Simulation summary

crystal; symmetry; case; theory; remark; result; measured
TiPt₆Sn; #123; -; TM; -; volume 15 Å³ per atom; -
CoNiAl₁₂; #2; +1.2% uniaxial strain along [001]; r2SCAN meta-GGA; -; density of states within about 0.4 eV of the Fermi level 0.380 states/eV per atom; -
Ta₅Bi; #65; on the lattice of Zr5Bi; r2SCAN meta-GGA; -; "mean distance to the nearest neighbour 3.094 Å; mean distance from the Ta site to its 12 nearest neighbours 3.205 Å"; -
GaB₂N₂As; #42; -; r²SCAN+rVV10; -; calculated band gap 1.1 eV; -
CrBi₄Te₇; #12; -; DFT (PBEsol); -; "density of states within about 0.4 eV of the Fermi level 0.279 states/eV per atom; spin polarisation near the Fermi level 48.59 %; largest spin moment on one atom 3.512 μB"; -
Ir₃Co₅; #25; -; DFT (PBEsol); -; calculated band gap 0.0 eV; -
AgCu2Sn4; C2/m; on the lattice of NiCu2Sn4; r2SCAN meta-GGA; -; "mean distance to the nearest neighbour 2.686 Å; mean distance from the Ag site to its 8 nearest neighbours 2.740 Å"; -
Sr₂Cu₆Sn; #12; -; r2SCAN meta-GGA; -; "density 6.717 g/cm³; mean distance to the nearest neighbour 2.617 Å; lattice constant a 9.678 Å; lattice constant b 5.665 Å; lattice constant c 6.260 Å; β of the conventional cell 103.4 °"; -
Ni2B3; P63/mmc; -; HSE06 hybrid DFT; -; volume 8 Å³ per atom; -
MgCdSe₂; #122; -; PET-OMAD-S (machine-learned potential); -; volume 27 Å³ per atom; -
C10H7F2N3O; P-1; at 0.5 GPa; HSE03; doubtful; hole mass (harmonic mean over directions) 2.288 m_e; -
ZrTaSTe₃; #156; -1.5% biaxial strain in the (0001) plane; r²SCAN+D3(BJ); doubtful; energy relative to the unstrained cell 4.247 meV/atom; -
Cu₃AuS₂; #155; -; HSE06 hybrid DFT; -; calculated smallest direct gap 2.022 eV; -
Zn2PbSe4; I-42m; -; ωB97X; doubtful; calculated smallest direct gap 5.292 eV; -
Sn₂Hg₂Se₃Te; #160; -; PET-OMat-S (machine-learned potential); -; volume 33 Å³ per atom; -
CoPt₄Ni₃; #139; -; r2SCAN meta-GGA; -; formation energy -0.1 eV per atom; -
MoO₃; #63; -; HSE06 hybrid DFT; doubtful: it includes the strain energy of another functional's geometry; formation energy -1.8 eV per atom; MoO3 (orthorhombic, Pnma): formation enthalpy -745 kJ/mol (298 K)
CuZnBi; #63; -; vdW-DF2; -; density of states within about 0.2 eV of the Fermi level 0.273 states/eV per atom; -
MgHgZn₄Te₆; #156; -; evGW@r²SCAN; -; calculated smallest direct gap 1.711 eV; -
BaSb₃; #14; at 2 GPa; evGW@r²SCAN; -; calculated smallest direct gap 0.875 eV; -
SnF₂O₃S₂; #152; -; DFT-LDA; -; formation energy -1.5 eV per atom; -
Mo₂Co₃; #166; -; r2SCAN meta-GGA; -; "density 9.382 g/cm³; mean distance to the nearest neighbour 2.528 Å; lattice constant a 4.208 Å; lattice constant c 12.76 Å; mean distance from the Mo site to its 8 nearest neighbours 2.586 Å"; -
AgIn₅; #65; -; SCAN+rVV10; doubtful: it includes the strain energy of another functional's geometry; formation energy 0.0 eV per atom; -
Ba₂Sr₂Se₃Te; #139; at 2 GPa; TM; -; calculated smallest direct gap 1.771 eV; -
MnFe4Co2Pd; I4/mmm; -; MACE-MPA-0 (machine-learned potential); -; bulk modulus 165 GPa; -
C₄H₁₂Br₂CuN₂₀; #104; -; SevenNet-l3i5+D3(BJ) (machine-learned potential); -; formation energy -0.1 eV per atom; -
UAgGa; P63/mmc; -; r2SCAN meta-GGA; -; "density of states within about 0.2 eV of the Fermi level 0.712 states/eV per atom; spin polarisation near the Fermi level 45.29 %; largest spin moment on one atom 2.572 μB"; -
Ag4Cu3Al; I4/mmm; -; PET-OMAD-S (machine-learned potential); -; bulk modulus 124 GPa; -
BaYSe₂H; #123; -; HSE06 hybrid DFT; -; bulk modulus 51 GPa; -
CaMn₇O₁₂; #204; -; WC; not the ground state; magnetic moment 1.3 μB per atom; -
Y₂TeS; #166; -; HSE06 hybrid DFT; -; volume 25 Å³ per atom; -
CaMoF₆; #166; -; MS-B86bl; doubtful: it includes the strain energy of another functional's geometry; formation energy -2.7 eV per atom; -